First-principles data

When an F atom (in F3W; bonded to W; one of 2 alike) of the adsorbed product of the step WF5* → WF4* + F* (earlier: WF6 dissociates at its bond to F) on adsorbate-free β-Si3N4(0001) (coverage 0.67 per nm²) is calculated with r2SCAN+rVV10 (remark: the surface is metastable, as it has a lower form; the product may have lower forms), the length of the F–W bond is 1.87 angstrom and the vertical offset Δz from the highest non-H atom of the pre-adsorption surface is 2.1 angstrom. We ran r2SCAN+rVV10 on an F atom (in F5W; bonded to W; one of 5 alike) of the adsorbed product of the step Si-H* + WF6 → Si-WF5* + HF on Si0.5Ge0.5(100)-(2×1), with one H on each dimer atom (coverage 0.82 per nm²) (remark: one random arrangement of the alloy; the product may have lower forms) and found that its length of the F–W bond is 1.86 angstrom and its vertical offset Δz from the highest non-H atom of the pre-adsorption surface is 2.1 angstrom.